Computed values

Hf on Cu's site in Cu2O in Pn-3m (with the pure elements as reservoirs) was studied in r2SCAN with HSE06 band edges (remark: not checked against measurements), where its formation energy with the Fermi level at midgap equals -2.03 eV and its favored charge state for the Fermi level at the gap center equals 1 e.

Within rev-vdW-DF2 with HSE06 band edges, Mn_{W} in tungstenite (WS₂) in P6₃/mmc (Δμi = 0 for all elements, relative to the elemental phases) (remark: not checked against measurements) is found to have a formation energy with the Fermi level at midgap of 1.59 eV and a favored charge state for the Fermi level at the gap center of 0.00 e.